DFT results

Hf at the Σ13 (320)[001] STGB in fcc Cu, one solute atom per 0.69 nm²
functional: DFT-PBEsol
remark: the same calculation in r2SCAN missed its lab check
segregation energy from a substitutional site in bulk Cu (negative if bound) (most stable site): -1.16 eV